PBE gives intermetallic WV2 (Fd-3m) (on the lattice of TaV2) an incompressibility of 182 GPa.
PBEsol predicts that CuGaW2O8 (copper gallium tungsten oxide) (P2) has an incompressibility of 174 GPa.
r2SCAN predicts that intermetallic YCu2Er (Fm-3m) (on the lattice of YCu2In) has an incompressibility of 122 GPa.
PBEsol gives perovskite-type Sc3InB an incompressibility of 82 GPa.
PBEsol gives MnAg (Pm-3m) (on the lattice of CdAg) an incompressibility of 52 GPa.
PET-MAD-S 1.6 (machine-learned potential) gives HgZnSeTe (P3m1) an incompressibility of 47 GPa.
PET-OMat-S+D3(BJ) (machine-learned potential) gives Al2PAs (Pm) an incompressibility of 81 GPa.
MACE-MPA-0 (machine-learned potential) predicts that CaPbC2O6 (R-3) has an incompressibility of 65 GPa.
SevenNet-l3i5+D3(BJ) (machine-learned potential) gives InGaAl2O6 (R3) an incompressibility of 204 GPa.
PBE gives ordered In0.5Ga0.5As (P3m1) (on the lattice of InGaSb2) an incompressibility of 14 GPa.
PET-MAD-S 1.6 (machine-learned potential) gives HfN (hafnium nitride) (Fm-3m) (on the lattice of TiN) an incompressibility of 550 GPa. When unstrained HfN (rock salt, Fm-3m) is measured, the bulk modulus is 306 GPa (from single-crystal elastic constants).
SevenNet-0 (machine-learned potential) gives ordered Sn0.25Si0.75 (R3m) (on the lattice of GeSi3) an incompressibility of 114 GPa.